r2SCAN+rVV10 gives CoFe$_{4}$ (space group #139) a modulus of elasticity in shear of 98 GPa and a Young's modulus (Y) of 252 GPa. r2SCAN+U gives CrF$_{4}$Tl (space group #15) a modulus of elasticity in shear of 22 GPa and a Young's modulus (Y) of 58 GPa. r²SCAN gives FeZr11Sn4O32 (space group P1) a modulus of elasticity in shear of 82 GPa and a Young's modulus (Y) of 216 GPa. r2SCAN+rVV10 gives Zn2BeO3 (space group Cc) a modulus of elasticity in shear of 68 GPa and a Young's modulus (Y) of 179 GPa. r2SCAN+rVV10 predicts that GeOSc (space group #129) has a modulus of elasticity in shear of 53 GPa and a Young's modulus (Y) of 137 GPa. r²SCAN gives Ag$_{3}$As$_{2}$Sr (space group #166) a modulus of elasticity in shear of 11 GPa and a Young's modulus (Y) of 30 GPa. r²SCAN gives AgCs$_{2}$Se$_{4}$Ta (space group #70) a modulus of elasticity in shear of 7 GPa and a Young's modulus (Y) of 18 GPa. r2SCAN+rVV10 predicts that GaN$_{3}$Sr$_{3}$ (space group #176) has a modulus of elasticity in shear of 43 GPa and a Young's modulus (Y) of 107 GPa.